DFT results

* otherwise Cl-covered Si(001)-2×1, reaction CH3* + H* → CH4(g) (recombinative desorption) at the two atoms of one dimer (Si-CH3 and Si-H), 2.36 nm² cell: r²SCAN+rVV10 (remark: the reference surface relaxed to a lower form) zero-point correction to the activation barrier -0.11 eV, zero-point correction to the reaction energy (to the separated products) 0.00 eV
* SiO$_{2}$(101) surface (α-cristobalite) bearing 4.9 OH/nm² as single silanols, reaction Hf-O-H* + SiH(NMe2)3 → Hf-O-SiH(NMe2)2* + HNMe2 (next cycle's ligand exchange; following O-H* + HfCl4 → O-HfCl3* + HCl and then O-HfCl3* + H2O → O-HfCl2(OH)* + HCl and then O-HfCl2(OH)* + H2O → O-HfCl(OH)2* + HCl and then O-HfCl(OH)2* + H2O → O-Hf(OH)3* + HCl; the grafted Hf is bonded to one O and one OH of the surface), 1.63 nm² cell: r²SCAN+rVV10 zero-point correction to the activation barrier (from the adsorbed state) 0.00 eV, zero-point correction to the transition-state energy (relative to the separated reactants) 0.02 eV, zero-point correction to the adsorption energy before reaction 0.02 eV, zero-point correction to the reaction energy (from the separated reactants to the separated products) 0.00 eV